Simulation summary

Q: What does finite-field PBEsol give for those unreacted O-H bonds that were held in place (4 per cell) around the step O-Ru(C5H5)* + H2O + H2O → O-Ru(OH)* + CpH + H2O (earlier: RuCp2 binds at O-H and loses Cp as CpH) on Q³ α-cristobalite SiO2(101) surface (4.9 SiOH nm⁻²) (1.6 nm² cell) (remark: not checked against measurements; the product may have lower forms; each bond is taken as a local mode)?
A: The sum of the infrared intensities of their stretching vibrations after the step, for light polarized along the surface normal is 24 km/mol.